Q: What does r2SCAN molecular dynamics give for the recoil ejection of F from the surface of hydroxylated monoclinic HfO2(001), with 7.6 bridging OH per nm², then modified (OH replaced by F: 0.9 per nm²) (kick along the outward normal to the F atom, which has 2 F-Hf bonds to the surface and lies 0.60 Å below the highest atom, 1.06 nm² cell at 0 K, one trajectory after a recoil of 9.518 eV) (remark: the fragment may still share charge with the slab where its flight was stopped)?
A: The attractive force drawing F back to the surface after 5.58 fs is 2.81 eV/Å, the attractive force drawing F back to the surface after 11.61 fs is 2.82 eV/Å, the attractive force drawing F back to the surface after 17.13 fs is 2.27 eV/Å, the attractive force drawing F back to the surface after 24.39 fs is 1.57 eV/Å, the attractive force drawing F back to the surface after 32.31 fs is 1.13 eV/Å and the attractive force drawing F back to the surface after 39.35 fs is 0.91 eV/Å.

Q: What does r2SCAN molecular dynamics give for the recoil ejection of F from the surface of initially bare cubic TaN(100), then modified (N replaced by 3 F: 2.6 per nm²) (kick along the outward normal to the F atom, which has 1 F-Ta bond to the surface and is outermost, 0.77 nm² cell at 0 K, one trajectory after a recoil of 6.487 eV) (remark: the fragment may still share charge with the slab where its flight was stopped)?
A: The attractive force drawing F back to the surface after 6.93 fs is 3.71 eV/Å, the attractive force drawing F back to the surface after 15.22 fs is 2.79 eV/Å, the attractive force drawing F back to the surface after 23.66 fs is 1.73 eV/Å, the attractive force drawing F back to the surface after 35.86 fs is 0.77 eV/Å and the attractive force drawing F back to the surface after 49.9 fs is 0.38 eV/Å.